Calculated properties

Mo2 N7 Sr5 (space group P-1, no. 2)
functional: r2SCAN+rVV10
net magnetic moment: 0.0 μB per atom

Al1 O4 Sb1 (space group Cmmm, no. 65)
functional: DFT-r2SCAN
lattice thermal conductivity along a at 300 K by the Boltzmann equation in r2SCAN: 47.62 W/(m K)
lattice thermal conductivity along b at 300 K by the Boltzmann equation in r2SCAN: 28.56 W/(m K)
lattice thermal conductivity along c at 300 K by the Boltzmann equation in r2SCAN: 57.97 W/(m K)
free path beyond which half of the heat is carried at 300 K by the Boltzmann equation in r2SCAN: 72.6 nm
mean lattice thermal conductivity with one isotope of each element at 300 K by the Boltzmann equation in r2SCAN: 45.19 W/(m K)
share of the heat-carrying phonons' scattering that is by four-phonon collisions at 300 K by the Boltzmann equation in r2SCAN: 2.5 %

Nb2Co3Ga (space group P63/mmc), (10-12) surface
functional: DFT-r2SCAN
work function: 4.0 eV

N1 Ta3 Zr3 (space group Fd-3m, no. 227)
functional: DFT-r2SCAN
spin polarisation of the current, negative for the minority spin: 0.00 %
lowest plasma frequency of any direction: 2.14 eV
highest plasma frequency of any direction: 2.14 eV
resistivity times mean free path: 21.8 10⁻¹⁶ Ω m²
resistivity times mean free path, along the best axis: 21.8 10⁻¹⁶ Ω m²
resistivity times mean free path, along the worst axis: 21.8 10⁻¹⁶ Ω m²